Calculated properties

PBE0-D3(BJ)//ωB97X-D3(BJ) predicts that the gas-phase abstraction Ru(EtCp)(dmpd) + H → Ru(CH3C(CH2)CHC(CH2)CH2)(EtCp) + H2 (dmpd: 2,4-dimethylpentadienyl) (remark: the same calculation in ωB97M-V missed its lab check on transition metals' reaction enthalpies) has a Δ_rH(298 K) of -28.4 kJ mol⁻¹.
PW6B95-D3(BJ)//ωB97X-D3(BJ) gives the gas-phase silylation ZnCl2 + SiHCl3 → Zn(SiCl3)Cl + HCl (remark: not checked against measurements) a Δ_rH(298 K) of 85.7 kJ mol⁻¹.
r2SCAN-D4//ωB97X-D3(BJ) gives the gas-phase reaction NH3 + Si(OCH3)(OSiH3)3 → CH3OH + Si(NH2)(OSiH3)3 (second reactant: a molecular model of a methoxy group; surface modeled: silica) (remark: not checked against measurements) a Δ_rH(298 K) of 50.2 kJ mol⁻¹.
r2SCAN-D4//ωB97X-D3(BJ) predicts that the ligand-exchange pathway from WOF4 + SiH2Cl2 to WOClF3 + SiH2ClF in the gas phase (remark: not checked against measurements) has a Δ_rH(298 K) of -18.3 kJ mol⁻¹.
optB88-vdW//PBE0-D3(BJ) predicts that the gas-phase reaction Ti(CH3CH(CH3)O)4 → Ti(CH3CH(CH3)O)3(CH3) + CH3CHO (remark: not checked against measurements) has a Δ_rH(298 K) of 186.8 kJ mol⁻¹.
optB88-vdW//PBE0-D3(BJ) gives the gas-phase reaction IrH(CO)4 → IrH(CO)3 + CO (remark: not checked against measurements) a Δ_rH(298 K) of 104.7 kJ mol⁻¹.
ωB97M-V//ωB97X-D3(BJ) predicts that gas-phase abstraction from Ga(C2H5)3 by atomic hydrogen to form Ga(CH3CH)(C2H5)2 and H2 has a Δ_rH(298 K) of -40.1 kJ mol⁻¹, a reaction free energy ΔG at 100 °C and 1 bar of -50.2 kJ mol⁻¹, a reaction free energy ΔG at 200 °C and 1 bar of -53.2 kJ mol⁻¹, a reaction free energy ΔG at 300 °C and 1 bar of -56.3 kJ mol⁻¹ and a reaction free energy ΔG at 400 °C and 1 bar of -59.4 kJ mol⁻¹.
ωB97M-V//ωB97X-D3(BJ) predicts that the gas-phase reaction Ru(EtCp)(dmpd) + Si(OH)(NH2)3 → Ru(OSi(NH2)3)(EtCp) + Hdmpd (second reactant: a molecular model of a silanol on nitride; surface modeled: silicon nitride; Hdmpd: 2,4-dimethyl-1,3-pentadiene, dmpd: 2,4-dimethylpentadienyl) (remark: not checked against measurements; the new group bends back onto the metal, which a surface may not allow) has a Δ_rH(298 K) of 114.0 kJ mol⁻¹, a reaction free energy ΔG at 100 °C and 1 bar of 101.6 kJ mol⁻¹, a reaction free energy ΔG at 200 °C and 1 bar of 99.5 kJ mol⁻¹, a reaction free energy ΔG at 300 °C and 1 bar of 97.6 kJ mol⁻¹ and a reaction free energy ΔG at 400 °C and 1 bar of 95.9 kJ mol⁻¹.
PW6B95-D3(BJ)//ωB97X-D3(BJ) predicts that the gas-phase abstraction WBr5 + H → WBr4 + HBr (remark: the same calculation in ωB97M-V missed its lab check on transition metals' reaction enthalpies; strong spin-orbit coupling is left out) has a Δ_rH(298 K) of -174.4 kJ mol⁻¹.
ωB97M(2)//PBE0-D3(BJ) predicts that the gas-phase reaction Al(CH3)ClI → Al(CH3)Cl + I (remark: not checked against measurements) has a Δ_rH(298 K) of 349.0 kJ mol⁻¹.
PBE0-D3(BJ) predicts that the gas-phase reaction Zr(OMe)3(OEt) → Zr(OH)(OMe)3 + C2H4 (remark: not checked against measurements) has a ΔH_rxn at 298 K of 76.4 kJ mol⁻¹ and an entropy change of the reaction at 298 K and 1 bar of 169 J/(mol K).
optB88-vdW//PBE0-D3(BJ) gives the gas-phase reaction Ir(acac)(cod) → Ir(CH3)(cod) + CH3C(O)CHCO (acac: acetylacetonate, cod: 1,5-cyclooctadiene) (remark: not checked against measurements) a Δ_rH(298 K) of 297.3 kJ mol⁻¹.
ωB97M(2)//PBE0-D3(BJ) gives the gas-phase reaction ZnF2 + H2S → ZnF(SH) + HF (remark: not checked against measurements) a ΔH_rxn at 298 K of -33.1 kJ mol⁻¹.
CCSD(T)//PBE0-D3(BJ) gives the gas-phase reaction BiH2(NCO) → BiH + HNCO (remark: not checked against measurements; spin-orbit coupling is treated only roughly) a ΔH_rxn at 298 K of 19.6 kJ mol⁻¹.
CCSD(T)//PBE0-D3(BJ) gives the gas-phase reaction Rh(Me-amd)(CO)2 → Rh(Me-amd)(CO) + CO (Me-amd: N,N'-dimethylacetamidinate) (remark: not checked against measurements) a Δ_rH(298 K) of 214.1 kJ mol⁻¹.
r2SCAN-D4//PBE0-D3(BJ) predicts that the gas-phase reaction SiMe3(iPr) → SiHMe3 + propene (remark: not checked against measurements) has a ΔH_rxn at 298 K of 114.9 kJ mol⁻¹.